DFT (PBEsol) predicts that a Sb monomer on Ru(0001) (remark: not checked against measurements) has an E_ads (vs. isolated atom, negative = bound) of -4.911 eV.